Simulation summary

Ti3Pt contact on diamond (110) | r²SCAN with HSE06 band edges (remark: this method failed its lab check) | n-type Schottky barrier: 4.14 eV | p-type Schottky barrier: 1.15 eV
LiNbO3 (11−20)/Zn (0001) interface | r²SCAN+rVV10 with HSE06 band edges | n-type Schottky barrier: 0.58 eV
cubic Laves phase YPt2 (100) deposited on SiO2 (001) (I-42d) | r²SCAN+rVV10 with HSE06 band edges (remark: this method failed a lab check: a barrier's change between two metals on one substrate) | n-type Schottky barrier: 1.90 eV | p-type Schottky barrier: 5.93 eV
I-42d ZnSnP2(100) on I4/mmm Sr2TiO4(001) | r²SCAN+rVV10 | W_sep: 0.34 J m⁻² | minimum interfacial distance: 1.66 Å | interface dipole barrier: 3.23 eV
Pnma SrH2(001) on Cmcm CaPtO3(010) | r²SCAN+rVV10 with HSE06 band edges | valence-band edge of the film above that of the substrate: 1.67 eV | conduction-band edge of the film above that of the substrate: 2.77 eV
KTa0.25Sb0.75O3/K0.5Ag0.5NbO3 interface on SrTiO3(001) | a dielectric-dependent hybrid + spin-orbit coupling (remark: this method failed a lab check: barrier for electrons) | conduction-band edge of the second layer above that of the first layer: 0.050 eV
largely disordered HfNi on amorphous HfO2 with 2 O/nm² between them | r²SCAN (remark: a learned potential made the glass; this method failed its lab check) | gate electrode EWF: 3.611 eV
La0.5Bi0.5Al0.75Sc0.25O3/BaTiO3 interface on SrTiO3(001) | a dielectric-dependent hybrid + spin-orbit coupling | valence-band edge of the first layer above that of the second layer: 0.158 eV | computed band gap of the first layer: 4.232 eV | computed band gap of the second layer: 3.203 eV
orthorhombic InS (010) covered by orthorhombic ZrGe2 (010) | r²SCAN+rVV10 (remark: this method failed a lab check: work of separation) | W_sep: 2.11 J m⁻²
TiAl(101) on RuB2(210) (ruthenium diboride structure) | r²SCAN+rVV10 | interfacial distance: 1.35 Å
cubic YSb (100) deposited on tetragonal SnO (001) | r²SCAN+rVV10 with HSE06 band edges (remark: this method failed a lab check: a barrier's change between two metals on one substrate) | n-type Schottky barrier: -0.15 eV | p-type Schottky barrier: 0.39 eV
orthorhombic BaCl2 (101)/monoclinic ZrO2 (110) heterojunction | r²SCAN+rVV10 with HSE06 band edges | valence-band edge of the film above that of the substrate: -0.96 eV | conduction-band edge of the film above that of the substrate: 0.09 eV
NbCrN on 3C-SiC(110) | r²SCAN with HSE06 band edges (remark: this method failed its lab check) | n-type Schottky barrier: 0.37 eV | p-type Schottky barrier: 1.85 eV
VC (001)/Ag (111) interface | r²SCAN+rVV10 | W_sep: 1.67 J m⁻² | min(W_sep, 2γ_metal): 1.67 J m⁻² | equilibrium wetting angle θ_eq: 69 ° | interfacial distance: 2.40 Å
hexagonal BeO (10-10)/rhombohedral RbSmS2 (10-14) heterojunction | r²SCAN+rVV10 with HSE06 band edges (remark: 4f levels left out) | valence-band edge of the film above that of the substrate: -2.44 eV | conduction-band edge of the film above that of the substrate: 4.07 eV
TiAl(101) on ZnO(11−20) (wurtzite structure) | r²SCAN+rVV10 | interfacial distance: 2.01 Å
hexagonal Sc2O2S (0001) covered by D03 Fe3Si (111) | r²SCAN+rVV10 (remark: this method failed a lab check: work of separation) | W_sep: 1.80 J m⁻²
monoclinic HfZrO4 (001) [ferroelectric hafnia (100)] covered by monoclinic NbSb2 (20-1) | r²SCAN+rVV10 | minimum interfacial distance: 2.11 Å | interface dipole barrier: 0.27 eV
I41/amd HfSiO4(101) on F-43m GaN(110) | r²SCAN+rVV10 with HSE06 band edges | valence-band edge of the film above that of the substrate: -2.30 eV | conduction-band edge of the film above that of the substrate: 1.99 eV
crystalline Pt3Ti on amorphous Al2O3 with 7 O/nm² between them | r²SCAN with HSE06 band edges (remark: a learned potential made the glass; doubtful) | p-type Schottky barrier: 2.403 eV
1L SnO contacted by Cu (111) | r²SCAN+rVV10 with HSE06 band edges (remark: this method failed a lab check: a barrier's change between two contacts, against spectra) | n-type Schottky barrier: 1.481 eV | p-type Schottky barrier: 2.508 eV
crystalline CuMo on amorphous ZrO2 | r²SCAN with HSE06 band edges (remark: a learned potential made the glass; doubtful) | p-type Schottky barrier: 3.925 eV
hexagonal MnBi (10-11) covered by monoclinic TaSe3 (10-1) | r²SCAN+rVV10 | W_sep: 1.01 J m⁻² | minimum interfacial distance: 2.39 Å | junction contact potential: 1.72 eV
P21/c ZrO2(11-1) on P21/m V2O5(001) | r²SCAN+rVV10 | W_sep: 0.52 J m⁻² | minimum interfacial distance: 2.32 Å | interface dipole barrier: -0.31 eV